DFT results

sodium strontium thorium sulfide Na₂SrThS₄ (space group P2/m)
functional: r2SCAN+rVV10
mean Bader charge on sodium atoms: 0.87 e
mean Bader charge on strontium atoms: 1.51 e
mean Bader charge on thorium atoms: 2.36 e
mean Bader charge on sulfur atoms: -1.40 e

Ca2BiF (space group P21/c)
functional: r2SCAN+rVV10
bulk modulus −V(∂P/∂V): 42.7 GPa